{"compound": "Pd3Ga2", "space_group": "R-3m, no. 166", "method": "DFT (r2SCAN)", "width of hyperbolic range [eV]": 0.00, "mean interband ε2 from 800 to 2500 nm": 27}
{"compound": "La3Y2Se6", "space_group": "R-3m, no. 166", "method": "r²SCAN+rVV10", "width of hyperbolic range [eV]": 0.36, "mean interband ε2 from 800 to 2500 nm": 14}